reaction Ir(MeCp)(cod)* → Ir(cyclo[C(CH2)CHCHCHCH])(cod)* + H* on Ir(111) precovered with 5.6 CO per nm², 1.61 nm² cell, cod: 1,5-cyclooctadiene | RPBE//rev-vdW-DF2 | coverage-induced shift of the transition-state energy from its clean-surface value, both relative to the gas phase 0.87 eV
the reaction Ni(tmeda)Cl2* + Si* → Ni(tmeda)Cl* + SiCl* on Ni/Si-terminated NiSi(111) precovered with 2.6 Si per nm², 1.54 nm² cell, tmeda: tetramethylethylenediamine | RPBE//rev-vdW-DF2 (remark: the clean surface's cell may differ in width; the clean surface's value is doubtful; further bonds break past the saddle; it binds differently on the clean surface) | coverage-induced shift of the transition-state energy from its clean-surface value, both relative to the gas phase 0.26 eV
reaction Mo((CH3)3CN)2(N(CH3)2)2* → Mo((CH3)3CN)2(N(CH3)2)* + N(CH3)2* on Mo(321) precovered with 3.0 N(CH3)2 per nm², 1.67 nm² cell | r²SCAN+rVV10//rev-vdW-DF2 (remark: the same calculation in rev-vdW-DF2 missed its lab check on clean surfaces' barriers; it binds differently on the clean surface) | coverage-induced shift of the transition-state energy from its clean-surface value, both relative to the gas phase 5.06 eV
reaction Ru(dmpd)2* → Ru(dmpd)* + dmpd* on Ru(10-15) precovered with 5.9 NH per nm², 1.69 nm² cell, dmpd: 2,4-dimethylpentadienyl | optB88-vdW//rev-vdW-DF2 (remark: the same calculation in rev-vdW-DF2 missed its lab check on clean surfaces' barriers; the layer rearranges into a higher form than its reference, and a lower one may exist; the search may have missed a lower arrangement of the layer; DFT didn't follow the whole path; the clean surface's value is doubtful) | coverage-induced shift of the transition-state energy from its clean-surface value, both relative to the gas phase 2.67 eV